Calculations on tin incorporated on the aluminum sublattice (Sn(Al)) in 211 MAX phase vanadium aluminum carbide (1 out of 8) with PW91 (remark: doubtful: it includes the strain energy of another functional's geometry) yield a substitution energy of 0.8 eV. With r²SCAN+rVV10, we obtain for aluminum monoxycarbide in P-6m2, hexagonal a calculated smallest direct gap of 2.342 eV. Calculations on ScAl2Ga3As6 in P31m, trigonal with DFT (LDA) yield a hole mass (harmonic mean over directions) of 0.266 m_e and a highest zone-centre vibration of the computed cell of 357.2 cm⁻¹. Calculations on C substituting for N in ScGaN2 in R-3m (1 in 14) with MACE-MPA-0 (machine-learned potential) yield a substitution energy of 2.4 eV. With hybrid DFT (HSE06), we obtain for TiWCN in P3m1, trigonal a largest spin moment on one atom of 0.791 μB. Calculations on CoNiB2 in Pmc21, orthorhombic with DFT (LDA) yield a density of states within about 0.2 eV of the Fermi level of 0.599 states/eV per atom. With PET-MAD-S 1.6 (machine-learned potential), we obtain for copper(I) oxide(1 1 1) in Pn-3m, cubic (thickness t = 4.9 Å) a surface energy of 1.0 J/m². With DFT-PBE, we obtain for SnSi2Ge3(11-20) in P3m1, trigonal (film thickness: 8.0 Å, termination: H) an electron affinity of 3.3 eV.